Calculated properties

According to HSE06 on r²SCAN geometries, an O atom (bonded to 1 In and 2 Ga; 3.67 Å from the defect) at an O vacancy (charge 0; the missing O was bonded to 2 Ga and 1 Zn; nearest metals Zn at 1.4 Å, Ga at 1.7 Å, Ga at 2.8 Å, Ga at 3.6 Å and In at 3.7 Å) in amorphous InGaZnO4 of low density (5.24 g/cm³) (remark: such values missed their lab check; a learned potential made the glass) has an oxygen-17 quadrupolar coupling C_Q of 4.77 MHz.